With r2SCAN on r2SCAN+rVV10 geometries, we obtain for a C atom (in C8H26N4Zr; bonded to 3 H and N; one of 8 alike) of reacted Zr(NMe2)4 (turned into C8H26N4Zr (with H2 from the slab, on O)) on hydroxylated (001) face of monoclinic-phase HfO2 bearing 7.6 bridging OH groups per square nanometer (coverage 0.95 per nm²) (remark: other products may be lower) a Bader charge of C (ground state) of 0.34 e, a Bader charge of C (with the core hole, counting its charge) of -0.79 e, an adsorbate's gain of Bader electrons with the core hole (which overstates the charge transfer) of 0.12 and a range of the initial-state C 1s shifts over the like atoms (highest less lowest) of 0.41 eV.